Task: estimate the PBE result for K1 S2 Zr1(10-14) in R-3m.
Answer: vacuum work function 2.76 eV

Experiment gives Ag (Fm-3m) a work function of 4.74 eV.
Q: What does r²SCAN give for the (10-10) surface of hcp Ag in P63/mmc?
A: The vacuum work function is 4.38 eV.

Q: What does r²SCAN give for Cu2 Ga1 Pt3(001) in C2/m?
A: The vacuum work function is 5.32 eV.

Task: estimate the r2SCAN+rVV10 result for Ca2 In1 N1(041) in Cmcm.
Answer: vacuum work function 3.11 eV